Simulation summary

At the HSE06 hybrid DFT level, Nb substituting for Pt in Sr3CuPtO6 (C2/c) (1 in 4) (remark: not the ground state) shows a substitution energy of -6.20 eV.

According to DFT (PBEsol), ZnMgSiO4 (P2/m) has a formation energy of -2.39 eV per atom.